Simulation summary

When NaCu2H3S2O10 (C2/m) is calculated with r²SCAN, the largest altermagnetic splitting is 0.17 eV, the mean altermagnetic splitting is 0.033 eV and the lead of the best altermagnetic order over the best other is 0.2 meV per magnetic atom. When RbSbB2O6 (Pmn21) is calculated with HSE, the calculated least direct gap is 5.27 eV.